{"compound": "Bi3FeHf5", "space_group": "P63/mcm", "method": "PBE", "net magnetization [μ_B/atom]": 0.00}
{"compound": "L12 Ni3Mn", "space_group": "Pm-3m", "method": "TPSS", "net magnetization [μ_B/atom]": 1.21, "expt.": "saturation moment per atom = 1.1 μB (Cu3Au type, 0 K, ordered)"}
{"compound": "Ga8Mn4Y", "space_group": "I4/mmm", "method": "PBE", "net magnetization [μ_B/atom]": 0.67}
{"compound": "VWS2Se2", "space_group": "P3m1", "system": "-2% biaxial strain in the (0001) plane", "method": "SCAN", "net magnetization [μ_B/atom]": 0.15}
{"compound": "Mn2FeZnC", "space_group": "P4/mmm", "method": "PBE", "net magnetization [μ_B/atom]": 1.21}
{"compound": "Ni", "method": "PBEsol", "net magnetization [μ_B/atom]": 0.66, "expt.": "saturation moment per atom = 0.604 μB (fcc)"}
{"compound": "Co2Hf", "space_group": "Fd-3m", "system": "-1.5% biaxial strain in the (001) plane", "method": "AM05", "net magnetization [μ_B/atom]": 0.13}
{"compound": "Ni3Co2Tb", "space_group": "Cmmm", "system": "-2% biaxial strain in the (100) plane", "method": "PBEsol", "net magnetization [μ_B/atom]": 1.59}
{"compound": "NbMnAs2", "space_group": "P-3m1", "system": "+2% biaxial strain in the (0001) plane, other dimensions held", "method": "PBE", "remark": "doubtful: it relaxed to a cell whose proportions differ from the given one's by over 8%", "net magnetization [μ_B/atom]": 0.90}
{"compound": "Ti3VO8", "space_group": "Cm", "system": "-0.5% biaxial strain in the (001) plane", "method": "PBE", "net magnetization [μ_B/atom]": 0.08}
{"compound": "AuPtFe6", "space_group": "P4/mmm", "method": "r2SCAN", "net magnetization [μ_B/atom]": 2.19}
{"compound": "PdCeHg", "space_group": "P-62m", "method": "LDA", "remark": "doubtful", "net magnetization [μ_B/atom]": 0.15}